Simulation summary

With harmonic transition-state theory on optB88-vdW//rev-vdW-DF2, we obtain for the reaction MoHCp(CO)3* → MoHCp(CO)2* + CO* on Mo(110) precovered with 11.4 O per nm² (slab area 1.75 × 10⁻¹⁴ cm² per cell) (remark: the same calculation in rev-vdW-DF2 missed its lab check on clean surfaces' barriers; a bond is so stretched that an adsorbate may be little more than its pieces; it may split as it lands; the layer has a lower arrangement that the search missed; may be too fast, as any rise to the separated fragments isn't counted) a log10(k_1/s⁻¹), forward step, T = 200 °C of 7.3, a log10(k_1/s⁻¹), forward step, T = 300 °C of 8.2 and a log10(k_1/s⁻¹), forward step, T = 400 °C of 8.8.
Calculations on the elementary step CHCHCHCHCH* + O* → CHCHCCHCH* + OH* on Rh(100) with harmonic transition-state theory on optB88-vdW//rev-vdW-DF2 (remark: the same calculation in rev-vdW-DF2 missed its lab check on barriers) yield a lg(k_f/s⁻¹) at 200 °C, site-normalised, unit coverages of 0.3, a lg(k_f/s⁻¹) at 300 °C, site-normalised, unit coverages of 2.6, a lg(k_f/s⁻¹) at 400 °C, site-normalised, unit coverages of 4.3 and a base-10 logarithm of the per-site reverse rate constant in s⁻¹ at 300 °C and unit coverages of -1.2.